DFT results

An O vacancy holding one H (charge 0; as H on metal; the missing O was bonded to 1 In and 3 Zn; nearest metals Zn at 1.9 Å, Zn at 2.2 Å, In at 2.2 Å, Zn at 2.4 Å and Zn at 3.2 Å) in In-Ga-Zn oxide (amorphous, 2:1:3 metal atomic ratio) was studied in HSE06 (remark: not checked against measurements; a learned potential made the glass; it may ionize in a larger cell), where its energy relative to the average of the two neighboring charge states (positive if this form is never stable) equals 1.22 eV.
Within HSE06, an O vacancy (charge +1; the missing O was bonded to 2 Ga and 2 Zn; nearest metals Ga at 2.2 Å, Ga at 2.3 Å, Zn at 2.4 Å, Zn at 2.6 Å and Ga at 3.5 Å) in non-crystalline Ga-Zn oxide of metal composition Ga:Zn = 2:1 (remark: not checked against measurements; a learned potential made the glass) is found to have an energy relative to the average of the two neighboring charge states (positive if this form is never stable) of 0.53 eV.